[Stillinger-Weber (force field)] trigonal Cd3HgSTe3 [P3m1], uniaxial ε_[11-20] = -1.5%, ε⊥ = 0: lowest zone-center optical phonon frequency (negative if imaginary) = 33.58 cm^-1
[PET-MAD-S 1.6 (machine-learned potential)] tetragonal Sn5Se4Te [I4/mmm]: lowest zone-center optical phonon frequency (negative if imaginary) = -58.21 cm^-1
[GGA-PBEsol] cubic Ca3InN [Pm-3m]: lowest zone-center optical phonon frequency (negative if imaginary) = 107.2 cm^-1, mean free path le of conduction electrons at room temperature = 5.920 nm
[r2SCAN+D3(BJ)] orthorhombic Cd2ZrO4 [Imma], in the unit cell of Mg2ZrO4: lowest zone-center optical phonon frequency (negative if imaginary) = -79.00 cm^-1, average ε∞ = 4.336, mean long-wavelength refractive index = 2.082
[PET-MAD-S 1.6 (machine-learned potential)] V4SiSnC2 [P-6m2]: lowest zone-center optical phonon frequency (negative if imaginary) = 100.3 cm^-1
[PET-OMat-S (machine-learned potential)] rhombohedral Ga3B2P5 [R3m]: lowest zone-center optical phonon frequency (negative if imaginary) = 64.05 cm^-1, mean phonon thermal conductivity κph at a temperature of 300 K = 26.76 W m-1 K-1, lattice thermal conductivity perpendicular to the c axis at room temperature = 30.00 W m-1 K-1, lattice thermal conductivity κL along c at room temperature = 20.27 W m-1 K-1, directionally averaged lattice thermal conductivity at room temperature without isotope scattering = 28.08 W m-1 K-1
[optPBE-vdW] delta-Ni2Al3 [P-3m1]: lowest zone-center optical phonon frequency (negative if imaginary) = 188.0 cm^-1
[GGA-PBEsol] orthorhombic ScGaAl2N4 [Cmmm], at p = 8 GPa: lowest zone-center optical phonon frequency (negative if imaginary) = 191.8 cm^-1, mean phonon thermal conductivity κph at a temperature of 300 K = 21.02 W m-1 K-1, directionally averaged lattice thermal conductivity at room temperature without isotope scattering = 21.17 W m-1 K-1